Computed values

[r2SCAN+U] monoclinic CCe₃Cl₅ (space group C2/c, No. 15): calculated density = 4.19 g/cm^3
[r²SCAN] tetragonal InPt₃Sn₄Sr₂ (space group P-4m2, No. 115): calculated density = 9.31 g/cm^3
[r2SCAN+rVV10] hexagonal MoS₂ (molybdenum disulfide) (space group P-6m2, No. 187): calculated density = 4.76 g/cm^3 [experimental value: MoS2 (molybdenite, P63/mmc): density 5.06 g/cm³]
[r2SCAN+rVV10] Cs9AlO4 (space group I4/mcm): calculated density = 2.89 g/cm^3
[r²SCAN] orthorhombic Bi₆Cr₂O₁₅ (space group Ccc2, No. 37): calculated density = 7.22 g/cm^3
[r²SCAN] Sr4RhBi (space group C2/c): calculated density = 4.93 g/cm^3
[r²SCAN] orthorhombic Ca₂MgN₄W (space group Pmn2₁, No. 31) (remark: elastically unstable): calculated density = 4.64 g/cm^3
[r²SCAN] tetragonal Al₄La₂Pt₃Si (space group P-4m2, No. 115): calculated density = 8.51 g/cm^3
[r²SCAN] orthorhombic La₇N₂Zn₃ (space group Cmmm, No. 65): calculated density = 6.38 g/cm^3
[r²SCAN] monoclinic Bi₂WO₆ (bismuth tungstate) (space group C2/m, No. 12): calculated density = 9.31 g/cm^3 [experimental value: Bi2WO6 (Pca21): density 9.5 g/cm³]
[r²SCAN] tetragonal Al₇CuLa₂ (space group P-4m2, No. 115): calculated density = 4.29 g/cm^3
[r²SCAN] monoclinic BiCaF₅ (space group C2/c, No. 15): calculated density = 4.39 g/cm^3